Calculated properties

magnesium thiochromite (space group Fd-3m) was studied in Boltzmann equation in the hybrid HSE06 (remark: without scattering by spins), where its anisotropy factor κ_lat(max)/κ_lat(min) at T = 300 K from the BTE with the HSE06 hybrid functional equals 1.00, its lattice thermal conductivity along the least conductive direction at 300 K (BTE, HSE06) equals 22.65 W m-1 K-1 and its Tr(κph)/3 at 300 K at the HSE06 level equals 22.7 W m-1 K-1.

Within r2SCAN with independent particles and HSE06's gap, zircon-type ZrSiO4 (gap: HSE06, wavelength: 589, thickness: 500) is found to have a polarization-dependent absorption edge shift of 0.01 eV, an α at λ = 589 nm of 0.00 per μm, a theoretical maximum solar cell efficiency for a film 500 nm thick of 0.0 %, an ion-clamped dielectric constant within the independent-particle approximation (IPA) of 3.56 and a constringence of 52.2. In the lab, ZrSiO4 (I41/amd) shows an electronic permittivity of 3.84 (zircon, at optical frequencies, approximate).

MgCd3S4 (space group P-43m) was studied in G0W0 with spin-orbit coupling, where its calculated electronic band gap equals 3.1 eV.

SrV2O6 (space group Pnma) was studied in DD-RSH-CAM with spin-orbit coupling, where its calculated DD-RSH-CAM direct–fundamental gap difference Eg,dir − Eg equals 0.03 eV.

nickel metavanadate (space group C2/c) was studied in r2SCAN+U (remark: the magnetic order is undecided), where its maximum atomic magnetic moment μ_max equals 1.70 Bohr magnetons, its volume magnetization μ0M equals 0.20 T and its energy of the lowest non-ferromagnetic order relative to the ferromagnetic state equals 0.0 meV per magnetic atom.

the (0001) Zr4PbC3 surface (space group R-3m) was studied in r2SCAN meta-GGA, where its γ_surf equals 1.5 J m⁻².

GdPt2Si2 (space group P4/nmm) was studied in r2SCAN+rVV10, with independent particles, where its extinction coefficient κ of the film at a wavelength of 365 nm equals 1.84 and its film refractive index at 365 nm equals 2.55.

Within r2SCAN meta-GGA, Pr3Nd2N4 (space group P-3m1) is found to have a spectral width of the hyperbolic region of 0.00 eV, a chroma of 16, a CIE L* of 52, a CIE a* of -3, a colour coordinate b* of -16 and a smallest principal plasma frequency ħω_p of 1.26 eV.

Within r2SCAN+U, laihunite (Fe3Si2O8) is found to have a formation energy of -2.3 eV atom⁻¹.

Within r2SCAN+U, NaNi2IO6 (space group R3) is found to have a density of 5.42 g cm⁻³ and an E_hull (compound itself excluded from the hull) of -28 meV per atom.

Within r2SCAN meta-GGA, Ta3Mo (space group Immm) is found to have a bulk elastic modulus of 218 GPa.

Within linear response in PBEsol, Zr6PdZn (space group I4/mmm) is found to have a dimensionless e-ph coupling constant of 0.51.